First-principles data

| Crystal | Space group | System | Theory | Result |
|---|---|---|---|---|
| GeSiO4 | C2221 | (110) surface, 15.2 Å film | PBE+D3(BJ) | ionization potential 8.22 eV |
| monoclinic Si$_{8}$GeC$_{3}$ | #6 | - | PET-MAD-S 1.6 (machine-learned potential) | volume per atom 15.2 Å3/atom |
| monoclinic SnZrSe$_{4}$ | #10 | Bi$_{\mathrm{Se}}$ (next to 2 Sn and 1 Zr), 1 in 16 | LDA | electronic DOS in a window of about ±0.4 eV centered on the Fermi energy 0.300 states/eV per atom |
| tetragonal tungsten disilicide | #139 | Mo$_{\mathrm{W}}$, under -1.2% of biaxial strain in the (001) plane, 1 in 9 | PBEsol | unit-cell parameter a 3.165 angstrom; unit-cell edge length c 7.853 angstrom; average distance from the dopant site to its 10 nearest neighbors 2.594 angstrom; per-atom volume change ΔV/V$_{0}$ 0.000 % |